Computed values

We ran DFT (r2SCAN) on CeNi3In6 (Pmmn, orthorhombic) and found that its net magnetization is 0.0 μB/atom.
We ran DFT (r2SCAN) on Hf4Ni15Ga (P4/mmm, tetragonal) and found that its net magnetization is 0.0 μB/atom.
When Ni5Ir (P4/mmm, tetragonal) is calculated with DFT (r2SCAN), the net magnetization is 0.7 μB/atom.
We ran DFT (r2SCAN) on NbMnCoGa (I-4m2, tetragonal) and found that its net magnetization is 0.0 μB/atom.
When TiVMn2 (Fm-3m, cubic) is calculated with DFT (r2SCAN), the net magnetization is 0.2 μB/atom.
When WNi4Pt (F-43m, cubic) is calculated with DFT (r2SCAN), the net magnetization is 0.2 μB/atom.
We ran r²SCAN+rVV10 on CeSbOS2 (P21/m, monoclinic) and found that its net magnetization is 0.2 μB/atom.
We ran DFT (r2SCAN) on Y2Rh3Ge5 (Ibam) and found that its net magnetization is 0.0 μB/atom.
When V4Ir5Zn (P4/mmm) is calculated with DFT (r2SCAN), the net magnetization is 0.0 μB/atom.
We ran DFT (r2SCAN) on CoZn15 (P-6m2) and found that its net magnetization is 0.1 μB/atom.
We ran r²SCAN+rVV10 on Na2CeHfTe4 (P2/m, monoclinic) and found that its net magnetization is 0.0 μB/atom.
When Ti4Co8Ga3Ge (R-3m, rhombohedral) is calculated with DFT (r2SCAN), the net magnetization is 0.0 μB/atom.
When Y4Cu7O16 (P-1, triclinic) is calculated with DFT (r2SCAN), the net magnetization is 0.0 μB/atom.
When YbMnF6 (P-1, triclinic) is calculated with r²SCAN+U, the net magnetization is 0.4 μB/atom.
We ran DFT (r2SCAN) on YNpAs2 (P4/mmm, tetragonal) and found that its net magnetization is 0.0 μB/atom.
When La6AgGa2 (Immm, orthorhombic) is calculated with DFT (r2SCAN), the net magnetization is 0.1 μB/atom.
We ran DFT (r2SCAN) on Ti4O3N (Pm-3m, cubic) and found that its net magnetization is 0.0 μB/atom.
We ran r²SCAN+U on Mn3Sb(PO4)4 (Cm, monoclinic) and found that its net magnetization is 0.0 μB/atom.
When CoNiGa2 (Cmcm) is calculated with DFT (r2SCAN), the net magnetization is 0.3 μB/atom.
We ran DFT (r2SCAN) on Pt2FeAl (P4/mmm) and found that its net magnetization is 0.0 μB/atom.
We ran DFT (r2SCAN) on Mg2VNi9 (P4/mmm, tetragonal) and found that its net magnetization is 0.2 μB/atom.
We ran r²SCAN+rVV10 on CsLaFeS3 (P21/m, monoclinic) and found that its net magnetization is 0.0 μB/atom.
When Cs2N2Br (C2/m) is calculated with r²SCAN+rVV10, the net magnetization is 0.0 μB/atom.
We ran r²SCAN+U on Na5MnO4 (Pmn21, orthorhombic) and found that its net magnetization is 0.0 μB/atom.
When Ni9Zn2Ga (P4/mmm) is calculated with DFT (r2SCAN), the net magnetization is 0.3 μB/atom.
When ScZr2Se (Cmcm, orthorhombic) is calculated with DFT (r2SCAN), the net magnetization is 0.0 μB/atom.
When Cu3(CO3)2(OH)2 (P21/c) is calculated with r²SCAN+U, the net magnetization is 0.0 μB/atom.
When LiNiCoF6 (P42nm, tetragonal) is calculated with r²SCAN+U, the net magnetization is 0.0 μB/atom.
We ran r²SCAN+rVV10 on NaNpSe2 (R-3m, rhombohedral) and found that its net magnetization is 1.0 μB/atom.
When La10In3As3 (P-62m, hexagonal) is calculated with DFT (r2SCAN), the net magnetization is 0.0 μB/atom.
We ran r²SCAN+rVV10 on Cs2RbPdO2 (Pnnm, orthorhombic) and found that its net magnetization is 0.0 μB/atom.
When Ce5C2Cl9 (P-1, triclinic) is calculated with r²SCAN+U, the net magnetization is 0.1 μB/atom.